Simulation summary

titanium diffusion along the [-111]-tilt Σ13 (431) symmetric grain boundary in bcc Mo / r²SCAN (remark: this method missed its lab check) / Ti–V pair migration energy along [-111] (Mo sites) 1.47 eV / Ti–V pair migration energy along [2-57] (Mo sites) 1.53 eV / energy barrier for Ti interstitial or interstitialcy migration along [-111] 1.02 eV / energy barrier for Ti interstitial or interstitialcy migration along [2-57] 1.24 eV